DFT results

V2Ni8Rh (C2/m) | DFT (r2SCAN) | μ_0M_s 0.26 T | degree of spin polarisation at the Fermi energy -30 %
Ca2MgIr2 (C2/c) | DFT (r2SCAN) | μ_0M_s 0.052 T | degree of spin polarisation at the Fermi energy -1 %
Rb4CaPu3O12 (Im-3m) | r2SCAN+U | μ_0M_s 0.22 T
Y6VO12 (R-3) | DFT (r2SCAN) | μ_0M_s 0.047 T | degree of spin polarisation at the Fermi energy -100 %